Simulation summary

compound	symmetry	system	theory	remark	result
monoclinic hafnium(IV) oxide	P2_1/c, #14	Al(Hf)–N(O) complex, +2 charge state, on the oxygen site with 3 hafnium neighbors between 2.04 and 2.14 Å	r2SCAN	such values missed their lab check	initial-state O 1s binding-energy shift from the perfect crystal (one atom 3.4 Å from the defect's centre, the 3rd highest in value of 3 sorts there) 0.37 eV; initial-state O 1s binding-energy shift from the perfect crystal (one atom 3.4 Å from the defect's centre, the 2nd highest in value of 3 sorts there) 0.51 eV; initial-state O 1s binding-energy shift from the perfect crystal (one atom 3.4 Å from the defect's centre, the highest in value of 3 sorts there) 0.85 eV; initial-state O 1s binding-energy shift from the perfect crystal (one atom 4.1 Å from the defect's centre) 0.36 eV; initial-state O 1s binding-energy shift from the perfect crystal (one atom 5.4 Å from the defect's centre) 0.73 eV
alpha-quartz silicon(IV) oxide	-	F(O)–Zr(Si) complex, net charge +1 e	r2SCAN	such values missed their lab check	initial-state O 1s binding-energy shift from the perfect crystal (one atom 4.2 Å from the defect's centre, the higher in value of 2 sorts there) 0.57 eV; initial-state Si 2p binding-energy shift from the perfect crystal (one atom 4.5 Å from the defect's centre) 1.62 eV; initial-state Si 2p binding-energy shift from the perfect crystal (one atom 4.6 Å from the defect's centre) 1.16 eV; initial-state Si 2p binding-energy shift from the perfect crystal (one atom 4.7 Å from the defect's centre) 1.18 eV; initial-state O 1s binding-energy shift from the perfect crystal (one atom 4.8 Å from the defect's centre) 1.12 eV; initial-state O 1s binding-energy shift from the perfect crystal (one atom 6.0 Å from the defect's centre) 1.25 eV
cassiterite (tin(IV) oxide)	-	C(O) defect, net charge +4 e	r2SCAN	such values missed their lab check; metastable, as the same atoms form a lower defect; a lower, rearranged state exists	initial-state O 1s binding-energy shift from the perfect crystal (one atom 2.9 Å from the defect's centre) 1.98 eV; initial-state O 1s binding-energy shift from the perfect crystal (one atom 3.3 Å from the defect's centre) 1.48 eV; initial-state O 1s binding-energy shift from the perfect crystal (one atom 3.5 Å from the defect's centre) 1.53 eV; initial-state O 1s binding-energy shift from the perfect crystal (one atom 3.7 Å from the defect's centre) 1.35 eV; initial-state O 1s binding-energy shift from the perfect crystal (one atom 4.2 Å from the defect's centre) 1.74 eV
HfZrO4	Pc	F on O's site next to Si on Hf's site, polar orthorhombic phase, Hf and Zr in alternate (001) planes, charge +1, on the O site with 2 Hf at 2.04 to 2.13 Å and 1 Zr at 2.17 Å	r2SCAN	such values missed their lab check	initial-state O 1s binding-energy shift from the perfect crystal (one atom 3.0 Å from the defect's centre, the higher in value of 2 sorts there) 1.23 eV; initial-state O 1s binding-energy shift from the perfect crystal (one atom 3.3 Å from the defect's centre) 0.12 eV; initial-state O 1s binding-energy shift from the perfect crystal (one atom 3.4 Å from the defect's centre) 0.25 eV; initial-state O 1s binding-energy shift from the perfect crystal (one atom 3.9 Å from the defect's centre) 0.02 eV; initial-state O 1s binding-energy shift from the perfect crystal (one atom 4.2 Å from the defect's centre) 0.08 eV; initial-state O 1s binding-energy shift from the perfect crystal (one atom 4.5 Å from the defect's centre) 0.00 eV